DFT results

crystal; space group; system; lab value; method; remark; result
Al3 Ge1 Ru4; P4/mmm; fixed Fe4Al3Ge cell; -; r²SCAN; -; frequency of the lowest Γ-point optical mode (negative values denote imaginary frequencies) 118.6 cm⁻¹
Ga1 In5 Sb6; C222; -; -; r²SCAN; without LO-TO splitting; ω_max(Γ) 198 cm⁻¹
C1 Ge2 Pb2 Sn3; R3m; -; -; GGA-PBEsol; doubtful: the cell and its end members may not have kept one structure; energy of mixing ΔE_mix (reference states: Sn3Ge3Pb2 and Sn3C3Pb2, both in space group R3m) 149.1 meV/atom
Ag1 In1 O8 S2; C2/m; -; -; SevenNet-0 (machine-learned potential); -; "Voigt–Reuss–Hill shear modulus 15.44 GPa; Hill-averaged Young's modulus 39.61 GPa; Hill-averaged Poisson ratio 0.283; vL (polycrystal) 3.588 km/s; transverse wave speed cT in a polycrystalline solid 1.974 km/s; Debye temperature from elastic constants 268.7 K"
CuMn2InS4; I-42m; -; -; PBEsol+SOC; -; theoretical energy band gap 1.08 eV
Rh4 W1; I4/mmm; -; -; r²SCAN; -; DOS within ~0.2 eV of EF 0.973 states/eV per atom
Nb1 Ru3 Ta1; Cmcm; -; -; r²SCAN; -; frequency of the lowest Γ-point optical mode (negative values denote imaginary frequencies) 68.10 cm⁻¹
La2PtSe; R-3m; -; -; HISS; -; frequency of the lowest Γ-point optical mode (negative values denote imaginary frequencies) 64.83 cm⁻¹
Al2 Ca1 Ge1 O8 Si1; P3; -; Al2 Ca1 Ge1 O8 Si1 (phase not stated): refractive index 1.608 (at 589 nm, least principal value); GGA-PBEsol; -; "orientationally averaged electronic relative permittivity εr,∞ 2.794; mean long-wavelength refractive index 1.671; Δn (ne − no) 0.001"
Ca1 F6 Mg1 Rb2; Fm-3m; at 3 GPa; -; M11-L; -; theoretical energy band gap 7.97 eV
O1 Pt4 S2 Se1 Te4; Cm; -; -; r²SCAN+rVV10+SOC; -; cell volume per atom 20.7 A^3/atom
ordered NaInTe0.5Se1.5; C2; -; -; HSE; -; theoretical minimum direct energy gap 2.295 eV